Calculated properties

orthorhombic ordered GaAs0.8Sb0.2 in #44, (100) face, 8.2 Å film by PET-OMat-S (machine-learned potential) => surface energy σ 0.5 J m-2
rhombohedral Al2Ga2InSb5 in #160, (11-20) face, 4.5 Å film by MACE-MPA-0 (machine-learned potential) => surface energy σ 0.4 J m-2
trigonal Ge2SiC in #156, (11-20) face, 9.0 Å film by RPBE (remark: doubtful: it includes the strain energy of another functional's geometry) => surface energy σ 0.5 J m-2
antifluorite magnesium stannide, (111) face, 11.7 Å film by PBE (remark: doubtful: it includes the strain energy of another functional's geometry) => surface energy σ 0.4 J m-2
orthorhombic Hf3C2N in #71, (001) face, 14.5 Å film by PBEsol => surface energy σ 4.3 J m-2
tetragonal NiPdGe in #129, (100) face, 9.0 Å film by r2SCAN (remark: doubtful: it includes the strain energy of another functional's geometry) => surface energy σ 1.6 J m-2
CdZnSe2 in P3m1, (11-20) surface, 6.3 Å film by PBE => surface energy σ 0.2 J m-2
V2MnFe in P4/mmm, (110) surface, 8.0 Å film by r2SCAN (remark: doubtful) => surface energy σ 4.0 J m-2